PBEsol+DMFT at 600 K, paramagnetic run on tetragonal magnesium manganese(III) oxide, double counting: following, kelvin: 600 finished: paramagnetic DMFT band gap = 2.3 eV, max. long-lived local moment mz (DMFT, PM phase) = 3.9 Bohr magnetons, largest single-axis instantaneous local moment from dynamical mean-field theory = 3.98 Bohr magnetons
r²SCAN run on Lu4MnS7 (Cm) finished: D_calc = 6.50 g/cm3, decomposition energy (negative if stable) = 48 meV/atom, atomization energy per atom = 5.51 eV per atom
r2SCAN+D4 run on Te2BrCl (C2/m) finished: net spin moment = 0.0 μB/atom
r²SCAN run on NpFeSi (Pnma) finished: volume = 17 Å³/atom